formula; space group; functional; calculated minimum direct band gap [eV]
HfZrS4; P21/m; HSE06@PBE; 1.946